Within r2SCAN+D4, HoRh (Pm-3m) is found to have an enthalpy of formation of -0.96 eV atom⁻¹. Experiment gives it a formation enthalpy of -174 kJ/mol (298 K, high temperature calorimetry).
Within vdW-DF3-opt2, orthorhombic NiSi (Pnma, #62) is found to have an enthalpy of formation of -0.51 eV atom⁻¹. As measured, NiSi (Pnma) has a formation enthalpy of -20.6 kcal/mol (298 K).